compound & system & theory & mean bond length ⟨r⟩ of the stretching bonds [angstrom] & longitudinal Cartesian force constant between the bonded atoms [eV/Å²] \\
\hline
α-cristobalite SiO2(101) with 4.9 single silanols per nm² & band of the antisymmetric C-H stretch of CH3 bonded to N (the higher in wavenumber of 2 such; 5 modes per cell) at the reacting site before the step O-Mo(NMe2)3* → O-MoH(NMe2)2* + MeN=CH2 (earlier: Mo(NMe2)4 binds at O-H and loses NMe2 as HNMe2), 1.6 nm² cell & r²SCAN+rVV10 & 1.092 & 30.0 \\